DFT results

crystal, space group, method, remark, result
FeCl₃F₄, "P1̄, no. 2", r2SCAN+U+rVV10, -, mean Bader charge (Fe) 2.15 e; mean Bader charge (Cl) 0.22 e; mean Bader charge (F) -0.70 e
MoCrAl, "I4mm, no. 107", r2SCAN, -, shear modulus 107 GPa; Young's modulus 262 GPa; Poisson ratio 0.22; density 6.78 g/cm³; hydrostatic bulk modulus 159 GPa; universal anisotropy index 0.14
Na₆(AsF₆)F₆, "P1̄, no. 2", HSE06, -, theoretical band gap 2.5 eV
Na₂Li₃FeO₄, "Pnnm, no. 58", HSE06, -, theoretical band gap 4.3 eV
SrPdAg₃, "P2₁/m, no. 11", r2SCAN, -, quadrupole coupling size (Pd) 136 MHz; highest NQR line (Pd) 38.1 MHz
Sr₂CrSbO₆, "P2₁/c, no. 14", r2SCAN+U, -, volume 12 Å³/atom
Rb2SmYTe4, P2/m, r2SCAN+rVV10, 4f levels left out, energy above hull 1 meV/atom; density 5.11 g/cm³; formation energy with spin-orbit coupling -1.650 eV/atom
RbPa₂SbS₈, "Cm, no. 8", r2SCAN+rVV10, -, field gradient Vzz (Sb) -24.8 ×10²¹ V/m²; field gradient's asymmetry (Sb) 0.92; quadrupole coupling size (Sb) 326 MHz; highest NQR line (Sb) 87.2 MHz
CsBa(CO₃)F, "P6̄m2, no. 187", r2SCAN shifted to the HSE06 gap, -, refractive index at long wavelengths 1.57; electronic permittivity 2.47; refractive index at 589 nm 1.58; birefringence at long wavelengths 0.086; birefringence at 589 nm 0.091; Abbe number 66
Hf₃Pt₁₂Ga, "P4/mmm, no. 123", r2SCAN, -, shear modulus 99.2 GPa; Young's modulus 262 GPa; Poisson ratio 0.32; density 19.3 g/cm³; hydrostatic bulk modulus 245 GPa; universal anisotropy index 0.39
C14H10N4O6Zn, P-1, r2SCAN+rVV10, -, elastic constant (C44) 6.0 GPa; elastic constant (C55) 16.5 GPa; elastic constant (C66) 7.7 GPa; elastic constant (C14) 3.9 GPa; elastic constant (C15) -12.8 GPa; elastic constant (C16) -7.9 GPa
CrNi₆Ag, "P4/mmm, no. 123", r2SCAN, "metallic, and in good metals electrons carry most of the heat", bulk over shear modulus 2.21; longitudinal sound speed 5.64 km/s; transverse sound speed 3.00 km/s; mean sound speed 3.35 km/s; Debye temperature 441 K; minimum lattice thermal conductivity 1.3 W/(m K)